Simulation summary

[rVV10] Sn3S2Se4 (Cm, #8), (001)-plane biaxial strain: +1.5%, cell clamped out of plane (remark: without LO-TO splitting): highest-frequency Γ mode without LO–TO splitting = 269 1/cm
[PET-MAD-S 1.6+D3(BJ) (machine-learned potential)] K2ThSnS4 (P2/m): average volume per atom = 27.4 Å^3/atom
[TM] ordered MgBeS0.5Se1.5 (P3m1, #156): formation energy per atom = -1.00 eV per atom
[DD-r2SCANH] LiLaRhSb (F-43m, #216): computed electronic band gap = 0.98 eV
[SCAN] Sc2InN3 (I4/mmm, #139), ε_biax = +1.5% in the (001) plane: E_strained − E_unstrained = 5.505 meV atom⁻¹, avg. in-plane stress (+ = tension) = 5.557 GPa
[r2SCAN] Pb3SnSe4 (C2/m, #12): crystallographic density Dx = 7.578 g/cm3, average distance from each atom to its closest neighbor = 3.046 Å, lattice parameter a = 14.40 Å, lattice parameter b = 4.341 Å, lattice parameter c = 7.519 Å, β (conventional cell) = 100.0 °
[optB86b-vdW] ordered In0.5Al0.5P0.75As0.25 (R3m, #160), ε_biax = -1.5% in the (0001) plane: E_strained − E_unstrained = 5.043 meV atom⁻¹, avg. in-plane stress (+ = tension) = -2.289 GPa
[HSE06] HfNb2Ru3 (P4/mmm, #123): average volume per atom = 16.0 Å^3/atom
[r2SCAN] AgTlGeF6 (P312): lattice parameter a = 5.884 Å, crystallographic density Dx = 5.157 g/cm3, average distance from each atom to its closest neighbor = 1.989 Å
[r2SCAN] CaPbGa2O5 (Cm, #8): speed of sound (shear waves, polycrystal) = 2.788 km s⁻¹, ΘD (elastic) = 396.9 K
[SevenNet-l3i5 (machine-learned potential)] RbCO3 (R-3c, #167): lowest optical phonon frequency at Γ (imaginary shown as negative) = 42.26 1/cm
[evGW0@r2SCAN] ordered Cd0.5Zn0.5Sn0.5Ge0.5Se2 (Pm, #6) (remark: doubtful: differences from other cells or methods may come from unequal k-meshes, smearings or other settings): computed electronic band gap = 1.20 eV
[HSE06] ordered BeHg0.5Zn0.5Se2 (Cm, #8), +1.8% shear, axes [100] and [010]: computed electronic band gap = 2.06 eV
[r2SCAN] ordered K1.5Na0.5MoO4 (P-3m1, #164): lattice parameter a = 5.996 Å, lattice parameter c = 7.618 Å, crystallographic density Dx = 3.221 g/cm3, average distance from each atom to its closest neighbor = 2.000 Å, mean Mo–neighbor distance (4 nearest neighbors) = 1.768 Å
[r2SCAN] Y6C2NO3 (C2/m, #12), pressure: 6 GPa: maximum distance from O to its first-shell neighbors = 2.459 Å, ΔV/V0 = -3.678 %
[M05-2X] ordered In0.2Al0.8P (R3m, #160), (0001)-plane biaxial strain: +1%, cell clamped out of plane: computed electronic band gap = 3.91 eV